DFT results

At the HSE06 level, C3H5N9 [P-1] shows a computed energy band gap of 4.53 eV.
According to r²SCAN+rVV10, K3NdAs2S8 [C2/c] (remark: 4f levels left out) has a computed energy band gap of 1.99 eV.
According to HSE06, AcH2F6 [C2/m] has a computed energy band gap of 4.04 eV.
At the HSE06 level, MnNpBr6 [R-3] shows a computed energy band gap of 2.43 eV.